DFT results

B2 cobalt aluminide, (001)-plane biaxial strain: +2% by EAM (force field) => energy relative to the unstrained cell 1.729 meV/atom, mean in-plane stress, positive in tension 1.045 GPa
NbWMo₂ [Pm, monoclinic], (001)-plane biaxial strain: +3% by PET-OMAD-S (machine-learned potential) => energy relative to the unstrained cell 29.13 meV/atom, mean in-plane stress, positive in tension 9.797 GPa
Ag₂PdSn [Pm, monoclinic], uniaxial ε_[100] = +1.6%, ε⊥ = 0 by MACE-MPA-0 (machine-learned potential) => energy relative to the unstrained cell 1.424 meV/atom, uniaxial stress, positive in tension 1.512 GPa
Sn₂GeTe₃ [P-3m1, trigonal], (0001)-plane biaxial strain: +1% by PBEsol (remark: doubtful) => energy relative to the unstrained cell 0.663 meV/atom
TaSbO₅ [Pm, monoclinic], (001)-plane biaxial strain: -3% by PBEsol => energy relative to the unstrained cell 28.96 meV/atom, mean in-plane stress, positive in tension -9.410 GPa
tungsten disulfide (WS₂), freestanding sheet, under an in-plane biaxial strain of -1% by PBEsol => energy relative to the unstrained cell 3.517 meV/atom, mean in-plane stress, positive in tension -2.011 N/m
GeSi11 [P-4m2], +3.6% biaxial strain in the (001) plane, other dimensions held by Tersoff (force field) => energy relative to the unstrained cell 32.63 meV/atom, mean in-plane stress, positive in tension 6.655 GPa
Be₅ZnO₆ [Cm, monoclinic], (001)-plane biaxial strain: +2%, cell clamped out of plane by SevenNet-0+D3(BJ) (machine-learned potential) => energy relative to the unstrained cell 8.922 meV/atom, mean in-plane stress, positive in tension 8.970 GPa
WTaTe₄, freestanding sheet, under an in-plane biaxial strain of +1.5% by PBE (remark: doubtful) => energy relative to the unstrained cell 5.245 meV/atom
InAlGa₂N₃P [Pm, monoclinic], (001)-plane biaxial strain: -2% by SevenNet-0 (machine-learned potential) => energy relative to the unstrained cell 6.054 meV/atom, mean in-plane stress, positive in tension -3.341 GPa
Cu₃Ag₃Sn₂ [Pmm2, orthorhombic], (001)-plane biaxial strain: +1% by PBEsol (remark: doubtful) => energy relative to the unstrained cell 0.947 meV/atom
ordered HgSe₀.₄Te₀.₆ [C2, monoclinic], (001)-plane biaxial strain: +3%, cell clamped out of plane by SevenNet-0 (machine-learned potential) => energy relative to the unstrained cell 13.96 meV/atom, mean in-plane stress, positive in tension 2.034 GPa
Pd₂TeSeS₂ [Pc, monoclinic], +1.2% strain applied along the [001] axis by PBEsol (remark: doubtful: it relaxed to a cell whose proportions differ from the given one's by over 8%) => energy relative to the unstrained cell 0.119 meV/atom, uniaxial stress, positive in tension 0.130 GPa
LAO (LaAlO₃) [I4/mcm, tetragonal], (001)-plane biaxial strain: +1% by PBE => energy relative to the unstrained cell 2.047 meV/atom, mean in-plane stress, positive in tension 3.135 GPa
CoWP [Pnma, orthorhombic], -1% strain applied along the [010] axis by CHGNet 0.3.0 (machine-learned potential) (remark: doubtful: it relaxed to a cell whose proportions differ from the given one's by over 8%) => energy relative to the unstrained cell 0.097 meV/atom, uniaxial stress, positive in tension -0.358 GPa
carbon (C) [Fd-3m, cubic], (001)-plane biaxial strain: +1% by PBE => energy relative to the unstrained cell 3.854 meV/atom, mean in-plane stress, positive in tension 11.04 GPa
YIn₂GaO₆ [R3, rhombohedral], +1% strain applied along the [1-100] axis by PBE => energy relative to the unstrained cell 0.639 meV/atom, uniaxial stress, positive in tension 1.601 GPa
Sb₂SeTe₂, freestanding sheet, under an in-plane biaxial strain of +1% by PBE => energy relative to the unstrained cell 1.497 meV/atom, mean in-plane stress, positive in tension 0.784 N/m
ScAlGa₆O₁₂ [P1, triclinic], (001)-plane biaxial strain: +0.75% by PET-MAD-S 1.6 (machine-learned potential) => energy relative to the unstrained cell 1.163 meV/atom, mean in-plane stress, positive in tension 2.330 GPa
ordered Mg₀.₁₂₅Zn₀.₈₇₅O [Pm, monoclinic], -0.8% strain applied along the [010] axis by rigid-ion Morse (force field) => energy relative to the unstrained cell 0.243 meV/atom, uniaxial stress, positive in tension -0.849 GPa
cubic BTO [Pm-3m, cubic], (001)-plane biaxial strain: +1% by PBE => energy relative to the unstrained cell 2.239 meV/atom, mean in-plane stress, positive in tension 2.907 GPa
indium phosphide (InP), (001)-plane biaxial strain: -2% by rev-vdW-DF2 => energy relative to the unstrained cell 5.704 meV/atom, mean in-plane stress, positive in tension -1.779 GPa
InGa₃Te₂Se₂ [P3m1, trigonal], (0001)-plane biaxial strain: -1.6% by PBE+D4 => energy relative to the unstrained cell 4.169 meV/atom, mean in-plane stress, positive in tension -1.521 GPa
Ti2CN [P4/mmm], -0.8% uniaxial strain along [100] by PET-MAD-S 1.6 (machine-learned potential) => energy relative to the unstrained cell 0.772 meV/atom, uniaxial stress, positive in tension -3.172 GPa